Calculated properties

* rhombohedral BN in R3m: derived from HSE06 and from the Bethe-Salpeter equation (on r2SCAN's bands) S1 exciton transition energy (minimum direct HSE06 gap − Eb) 4.68 eV
* LuAsO4 in I41/amd: derived from HSE06 and from the Bethe-Salpeter equation (on r2SCAN's bands) S1 exciton transition energy (minimum direct HSE06 gap − Eb) 5.31 eV
* RbNaSeO3 in P63mc: derived from HSE06 and from the Bethe-Salpeter equation (on r2SCAN's bands) S1 exciton transition energy (minimum direct HSE06 gap − Eb) 4.00 eV